Calculated properties

CC(C)O adsorbed on the Ir (100) facet; r2SCAN+rVV10//rev-vdW-DF2 (remark: the same calculation in rev-vdW-DF2 missed its lab check); formation energy E_f with respect to gaseous CH4, H2O and H2 4.93 eV
a-InGaZnO4 (low density, 5.53 g/cc), O atom (neighbours Ga at 1.87 Å (which has 4 O), Ga at 1.91 Å (4 O), Ga at 2.01 Å (4 O); 2.73 Å from the defect) at an O vacancy with one H 2.6 Å away (charge 0; as H on metal; the missing O was bonded to 1 Ga and 3 Zn; the metals nearest to the vacant site are Ga at 2.0 Å, Zn at 2.3 Å, Zn at 2.6 Å, Zn at 2.8 Å and Zn at 3.3 Å); LAK on r2SCAN geometries (remark: a learned potential made the glass; the structure isn't a minimum in HSE06; it may ionize in a larger cell; this form is never the stable one in HSE06); local s spin magnetization inside the PAW sphere 0.009 electrons; p-orbital spin population in the atom's PAW sphere 0.035 electrons